Simulation summary

- VAg₂PO₆ [C2/m], +2% biaxial strain parallel to (100), zero out-of-plane strain: RS-DDH calculated smallest direct gap 3.898 eV